formula  symmetry  functional  remark  result
In2MgSc3  P-3m1, #164  PET-OMAD-S (machine-learned potential)  -  shear modulus (Hill average) 26.92 GPa; Young's modulus (Hill average) 70.66 GPa; elastic constant C11 127.6 GPa; elastic constant C12 40.79 GPa; elastic constant C13 21.10 GPa; elastic constant C33 144.6 GPa
BiCa2MgSb  Cmc2_1, #36  PET-OMat-S+D3(BJ) (machine-learned potential)  -  shear modulus (Hill average) 23.00 GPa; Young's modulus (Hill average) 57.01 GPa; Poisson's ratio (Hill average) 0.239; longitudinal speed of sound in a polycrystal 3.673 km/s; transverse speed of sound in a polycrystal 2.150 km/s; elastic Debye temperature 230.9 K
SrY3Au4Al4  Pm  MACE-MPA-0 (machine-learned potential)  -  shear modulus (Hill average) 30.04 GPa; Young's modulus (Hill average) 78.87 GPa; highest zone-centre vibration of the computed cell 260.8 cm⁻¹; energy of mixing from SrAuAl and YAuAl in the Pnma structure 21.21 meV/atom; Poisson's ratio (Hill average) 0.313; longitudinal speed of sound in a polycrystal 3.725 km/s
B5N4P  I-4, #82  PET-OMAD-S (machine-learned potential)  -  shear modulus (Hill average) 280.0 GPa; Young's modulus (Hill average) 636.1 GPa; elastic constant C11 614.0 GPa; elastic constant C12 120.1 GPa; elastic constant C13 139.3 GPa; elastic constant C33 594.2 GPa
ordered ScSi1.5Ge1.5  C2/m, #12  PET-OMat-S (machine-learned potential)  -  shear modulus (Hill average) 54.09 GPa; Young's modulus (Hill average) 133.1 GPa; highest zone-centre vibration of the computed cell 380.5 cm⁻¹; Poisson's ratio (Hill average) 0.230; longitudinal speed of sound in a polycrystal 5.808 km/s; transverse speed of sound in a polycrystal 3.440 km/s
CuP3Si2  Cm, #8  SOGGA  -  shear modulus (Hill average) 54.16 GPa; Young's modulus (Hill average) 139.2 GPa; Poisson's ratio (Hill average) 0.285; longitudinal speed of sound in a polycrystal 7.329 km/s; transverse speed of sound in a polycrystal 4.016 km/s; elastic Debye temperature 513.2 K
Cd3HgS3Te  Pmm2, #25  PBEsol  -  shear modulus (Hill average) 14.76 GPa; Young's modulus (Hill average) 40.64 GPa; Poisson's ratio (Hill average) 0.377
Co3Rh  P6_3/mmc, #194  MACE-MPA-0 (machine-learned potential)  -  shear modulus (Hill average) 90.03 GPa; Young's modulus (Hill average) 235.0 GPa; elastic constant C11 323.8 GPa; elastic constant C12 151.5 GPa; elastic constant C13 116.8 GPa; elastic constant C33 392.9 GPa
Pd8Ti  I4/mmm, #139  MEAM (force field)  -  shear modulus (Hill average) 50.87 GPa; Young's modulus (Hill average) 140.1 GPa; elastic constant C11 268.6 GPa; elastic constant C12 127.2 GPa; elastic constant C13 171.2 GPa; elastic constant C33 226.7 GPa
Hg2Mg2SSe3  Pm, #6  PBEsol  -  shear modulus (Hill average) 14.87 GPa; Young's modulus (Hill average) 40.63 GPa; highest zone-centre vibration of the computed cell 331.9 cm⁻¹; energy of mixing from MgHgSe2 and MgHgS2 in the Pmn21 structure 14.76 meV/atom; Poisson's ratio (Hill average) 0.366; longitudinal speed of sound in a polycrystal 3.543 km/s
ZrTi2Fe3  P4/mmm  EAM (force field)  -  shear modulus (Hill average) 54.37 GPa; Young's modulus (Hill average) 144.4 GPa; elastic constant C11 180.1 GPa; elastic constant C12 123.3 GPa; elastic constant C13 122.5 GPa; elastic constant C33 163.5 GPa
Hf2ZrTi2S10  C2/m  SevenNet-0+D3(BJ) (machine-learned potential)  -  shear modulus (Hill average) 26.16 GPa; Young's modulus (Hill average) 65.99 GPa; Poisson's ratio (Hill average) 0.261
Ag2CdSiS4  Pmn21  PBEsol  -  shear modulus (Hill average) 17.99 GPa; Young's modulus (Hill average) 49.48 GPa; Poisson's ratio (Hill average) 0.375
ordered Hf0.5Ti1.5Pd  P4mm, #99  SevenNet-l3i5 (machine-learned potential)  -  shear modulus (Hill average) 31.22 GPa; Young's modulus (Hill average) 87.32 GPa; elastic constant C11 180.2 GPa; elastic constant C12 137.9 GPa; elastic constant C13 127.5 GPa; elastic constant C33 155.9 GPa
S5Te2Zn7  Cm, #8  PBEsol  -  shear modulus (Hill average) 30.78 GPa; Young's modulus (Hill average) 80.16 GPa; Poisson's ratio (Hill average) 0.302
CoIr3Nb4Pb4  P-43m, #215  SevenNet-0 (machine-learned potential)  -  shear modulus (Hill average) 18.21 GPa; Young's modulus (Hill average) 52.36 GPa; highest zone-centre vibration of the computed cell 182.6 cm⁻¹; energy of mixing from NbIrPb and NbCoPb in the F-43m structure 8.647 meV/atom; Poisson's ratio (Hill average) 0.438; longitudinal speed of sound in a polycrystal 3.655 km/s
Au5Bi3In5Sn2  R3m, #160  PET-OMAD-S (machine-learned potential)  -  shear modulus (Hill average) 9.12 GPa; Young's modulus (Hill average) 26.14 GPa; elastic constant C11 75.54 GPa; elastic constant C12 58.40 GPa; elastic constant C13 59.16 GPa; elastic constant C33 78.52 GPa
AlFe2GaH12K2  C2, #5  SevenNet-l3i5+D3(BJ) (machine-learned potential)  doubtful: it relaxed to a cell whose proportions differ from the given one's by over 8%  shear modulus (Hill average) 16.99 GPa; Young's modulus (Hill average) 44.55 GPa; highest zone-centre vibration of the computed cell 1661 cm⁻¹; Poisson's ratio (Hill average) 0.311; longitudinal speed of sound in a polycrystal 4.789 km/s; transverse speed of sound in a polycrystal 2.509 km/s
IrBiSe  P21/c  PET-MAD-S 1.6 (machine-learned potential)  -  shear modulus (Hill average) 67.41 GPa; Young's modulus (Hill average) 170.4 GPa; Poisson's ratio (Hill average) 0.264; longitudinal speed of sound in a polycrystal 4.192 km/s; transverse speed of sound in a polycrystal 2.373 km/s; elastic Debye temperature 279.5 K
NbTa6W2  Immm, #71  MACE-MPA-0 (machine-learned potential)  -  shear modulus (Hill average) 58.56 GPa; Young's modulus (Hill average) 162.0 GPa; highest zone-centre vibration of the computed cell 189.3 cm⁻¹; energy of mixing from NbW8 and NbTa8 in the I4/mmm structure -46.49 meV/atom; Poisson's ratio (Hill average) 0.384; longitudinal speed of sound in a polycrystal 4.389 km/s
Rb8Na4Bi3As  Imm2  MACE-MPA-0 (machine-learned potential)  -  shear modulus (Hill average) 6.33 GPa; Young's modulus (Hill average) 15.67 GPa; highest zone-centre vibration of the computed cell 137.8 cm⁻¹; energy of mixing from Rb2NaBi and Rb2NaAs in the P63/mmc structure 7.665 meV/atom; Poisson's ratio (Hill average) 0.237; longitudinal speed of sound in a polycrystal 2.294 km/s
ordered Rb2S0.5Te0.5  R-3m, #166  r2SCAN  -  shear modulus (Hill average) 5.94 GPa; Young's modulus (Hill average) 15.69 GPa; elastic constant C11 21.46 GPa; elastic constant C12 10.90 GPa; elastic constant C13 11.08 GPa; elastic constant C33 23.17 GPa
AlMg2NaS2Se2  Fmm2, #42  MACE-MPA-0 (machine-learned potential)  -  shear modulus (Hill average) 14.07 GPa; Young's modulus (Hill average) 37.87 GPa; highest zone-centre vibration of the computed cell 405.2 cm⁻¹; energy of mixing from NaMg2AlS4 and NaMg2AlSe4 in the I-42m structure 10.53 meV/atom; Poisson's ratio (Hill average) 0.346; longitudinal speed of sound in a polycrystal 4.743 km/s
O6PbRu2  P-31m, #162  PBEsol  -  shear modulus (Hill average) 43.35 GPa; Young's modulus (Hill average) 113.0 GPa; elastic constant C11 225.3 GPa; elastic constant C12 126.7 GPa; elastic constant C13 60.53 GPa; elastic constant C33 81.12 GPa
Br2ClCs2F3  P3m1, #156  SevenNet-l3i5+D3(BJ) (machine-learned potential)  doubtful: it relaxed to a cell whose proportions differ from the given one's by over 8%  shear modulus (Hill average) 1.20 GPa; Young's modulus (Hill average) 3.45 GPa; highest zone-centre vibration of the computed cell 425.2 cm⁻¹; Poisson's ratio (Hill average) 0.442
InMn3Ti5  Imm2, #44  MACE-MPA-0 (machine-learned potential)  -  shear modulus (Hill average) 54.82 GPa; Young's modulus (Hill average) 141.3 GPa; highest zone-centre vibration of the computed cell 255.9 cm⁻¹; Poisson's ratio (Hill average) 0.288; longitudinal speed of sound in a polycrystal 5.378 km/s; transverse speed of sound in a polycrystal 2.933 km/s
AgGaMg2S2Se2  Fmm2, #42  SevenNet-l3i5 (machine-learned potential)  -  shear modulus (Hill average) 16.79 GPa; Young's modulus (Hill average) 45.31 GPa; highest zone-centre vibration of the computed cell 332.4 cm⁻¹; energy of mixing from Mg2AgGaS4 and Mg2AgGaSe4 in the I-42m structure 4.287 meV/atom; Poisson's ratio (Hill average) 0.349; longitudinal speed of sound in a polycrystal 4.359 km/s
FeNiPdPt  I-4m2, #119  EAM (force field)  -  shear modulus (Hill average) 50.11 GPa; Young's modulus (Hill average) 138.5 GPa; elastic constant C11 258.7 GPa; elastic constant C12 164.5 GPa; elastic constant C13 184.9 GPa; elastic constant C33 196.6 GPa
AgAl3Ga3Sr  P4mm, #99  PET-OMAD-S (machine-learned potential)  -  shear modulus (Hill average) 19.55 GPa; Young's modulus (Hill average) 52.99 GPa; highest zone-centre vibration of the computed cell 316.8 cm⁻¹; energy of mixing from SrAgAl6 and SrAgGa6 in the P4/mmm structure -22.97 meV/atom; Poisson's ratio (Hill average) 0.355; longitudinal speed of sound in a polycrystal 4.153 km/s
Ga4TeS3  Cm  PET-OMAD-S+D3(BJ) (machine-learned potential)  -  shear modulus (Hill average) 19.39 GPa; Young's modulus (Hill average) 49.38 GPa; Poisson's ratio (Hill average) 0.273
Hg2Mg4SSe5  Cm, #8  PET-OMAD-S (machine-learned potential)  -  shear modulus (Hill average) 12.88 GPa; Young's modulus (Hill average) 35.44 GPa; highest zone-centre vibration of the computed cell 333.2 cm⁻¹; Poisson's ratio (Hill average) 0.376; longitudinal speed of sound in a polycrystal 3.651 km/s; transverse speed of sound in a polycrystal 1.629 km/s
BaYZn2Ge2  P-3m1  PET-OMat-S (machine-learned potential)  -  shear modulus (Hill average) 37.58 GPa; Young's modulus (Hill average) 91.26 GPa; elastic constant C11 119.3 GPa; elastic constant C12 17.22 GPa; elastic constant C13 34.68 GPa; elastic constant C33 73.09 GPa